Simulation summary

With rev-vdW-DF2, we obtain for substitutional Cl on the Se site (site 2 of 4) in orthorhombic Nb1 Se8 W3 [Pmm2] (1 in 16) an energy of substitution of 0.34 eV.
With r2SCAN+rVV10, we obtain for tetragonal Al5 Co2 Ni1 [I4mm] an atomic volume of 12.3 Å³ per atom.
With PBEsol, we obtain for monoclinic C1 Ge3 Si2 [Cm] a reflectivity at 589 nm of 41.19 %, a n at 589 nm of 4.495, a k at 589 nm of 0.613, a n at 193 nm of 1.044 and a k at 193 nm of 2.815.
Calculations on a (001) film of YFe4Sn6 (about 9 Å thick (on the ordered crystal's own axes)) with PBEsol yield an electronic density of states near the Fermi level (within about 0.2 eV) of 0.761 states/eV per atom, a DOS spin polarization near E_F of -29.30 % and a maximum atom-resolved spin moment of 1.858 μB.
Calculations on a slab cut parallel to the (010) plane of Br3 Ca1 In1 (about 14 Å thick, with Li for the outermost In) with HISS+SOC yield a calculated energy gap of 4.18 eV.
With PBEsol, we obtain for a slab cut parallel to the (100) plane of In4 N5 Sc1 (about 7 Å thick ({310} on the underlying cubic axes), with Y for the outermost In) a calculated E_g^dir of 0.392 eV.
Calculations on substitutional As on the Se site in hexagonal yttrium fluoroselenide (YSeF) [P-6m2] (12.5% As) with HSE06 yield a calculated largest E_g near the Fermi energy of 1.612 eV and a calculated highest occupied to lowest unoccupied eigenvalue gap of 0.000 eV.
Calculations on Br substituting for Te (next to 3 In, 2 Pb and 1 Th) in ThIn2PbTe4 [P2/m] (1 in 16) with r²SCAN (remark: doubtful: the moment doesn't fit the electron count, so bands are partly filled on this k-mesh) yield a net spin magnetic moment per cell of 0.833 μB and a maximum atom-resolved spin moment of 0.140 μB.
With HSE06, we obtain for a slab cut parallel to the (100) plane of Hf2 Mg1 Ni2 (about 7 Å thick (on the ordered crystal's own axes), with Ti for the outermost Hf) a net magnetization of 0.32 μB/atom.
With vdW-DF-cx, we obtain for a neutral Ti-on-W antisite (next to 8 W) in TiW3 [Fm-3m] (32-atom cell, W-rich) a defect formation enthalpy ΔH_f of 0.91 eV.
Calculations on IrCo [I41/amd] with HSE06 yield a net magnetization of 0.94 μB/atom.
Calculations on substitutional Ga on the Al site in alpha-silver aluminate (1 in 7) with r²SCAN yield an energy of substitution of 3.11 eV.
With PET-MAD-S 1.6 (machine-learned potential), we obtain for monoclinic Ba4 I4 Po1 [C2/m] a minimum optical phonon frequency ω_min at the Γ point (imaginary modes negative) of 27.13 cm⁻¹.
With HSE06, we obtain for scheelite-type strontium molybdate [I4_1/a] a calculated largest E_g near the Fermi energy of 5.257 eV and a calculated highest occupied to lowest unoccupied eigenvalue gap of 5.257 eV.
Calculations on substitutional O on the S site (4-fold site) in Chevrel-phase Mo3S4 (1 in 16) with r²SCAN yield a length of lattice vector a of 9.260 Å, a c-axis lattice parameter of 10.82 Å, an average distance from the dopant site to its 4 nearest neighbors of 2.165 Å and a change in cell volume per atom of -2.097 %.
Calculations on monoclinic magnesium pyrovanadate (Mg2V2O7) [C2/m] with PBEsol yield a minimum optical phonon frequency ω_min at the Γ point (imaginary modes negative) of 74.96 cm⁻¹.
With WC, we obtain for Pb substituting for Al in purple plague (AuAl2) [Fm-3m] (1 in 16) (remark: doubtful: it includes the strain energy of another functional's geometry) an energy of substitution of 1.52 eV.
Calculations on cubic In1 Pt1 Zn1 [F-43m] with PBEsol yield an atomic volume of 19.3 Å³ per atom.
Calculations on Cu substituting for Pd in PtPd3In4 [R3] (1 in 12) with r2SCAN+rVV10 (remark: doubtful) yield an electronic density of states near the Fermi level (within about 0.4 eV) of 0.213 states/eV per atom.
Calculations on monoclinic Ge4 S2 Sn1 Te3 [Cm] with HSE06 yield a calculated largest E_g near the Fermi energy of 0.605 eV and a calculated highest occupied to lowest unoccupied eigenvalue gap of 0.605 eV.
Calculations on substitutional Cd on the Bi site in cubic Bi3 Y4 [I-43d] (1 in 12) with PET-MAD-S 1.6 (machine-learned potential) yield an energy of substitution of 1.49 eV.
Calculations on CaLaSe2 [I41/amd] with r²SCAN yield a ΔH_f of -2.24 eV per atom.
Calculations on the (010) facet of orthorhombic Ge1 Rh1 Zr1 [Pnma] (8.0 Å film) with LDA yield an E_vac − E_F of 4.54 eV.
Calculations on substitutional Sb on the S site (site 3 of 3) in triclinic Mo1 S3 Te5 W3 [P1] (1 in 6) with HSE06 yield a calculated largest E_g near the Fermi energy of 0.269 eV and a calculated highest occupied to lowest unoccupied eigenvalue gap of 0.000 eV.
With r²SCAN, we obtain for substitutional P on the Se site in orthorhombic S2 Sc2 Se1 [Immm] (1 in 7) an energy of substitution of 2.32 eV.
With HSE06, we obtain for the (110) surface of W3RuIr2 [P4/mmm] (7.8 Å film) an electronic density of states near the Fermi level (within about 0.2 eV) of 0.740 states/eV per atom.
With r2SCAN+SOC, we obtain for the (10-10) facet of rhombohedral Ag1 Al1 Sc4 Zn2 [R-3m] (6.8 Å film) an E_vac − E_F of 3.45 eV.
With PBEsol, we obtain for orthorhombic Nb1 Ru2 Ta2 W1 [Cmmm] a calculated energy gap of 0.00 eV.
With r²SCAN, we obtain for tetragonal Ir2 Nb1 [I4_1/amd] an electronic density of states near the Fermi level (within about 0.4 eV) of 0.559 states/eV per atom.
Calculations on an isolated sheet of monoclinic Mo2 S5 Te1 W1 [Cm] (2 layers) with PBEsol (remark: doubtful) yield a conduction band minimum below the vacuum level of 3.71 eV.
Calculations on the (11-20) facet of rhombohedral Nd1 Se2 Tl1 [R-3m] (4.2 Å film) with PBEsol (remark: not the ground state) yield a net magnetization of 0.75 μB/atom.
Calculations on a neutral Hf-on-Si antisite (site 1 of 8) in Hf2TiNbSi8 [Pm] (24-atom cell) with r²SCAN yield an electronic density of states near the Fermi level (within about 0.4 eV) of 0.357 states/eV per atom.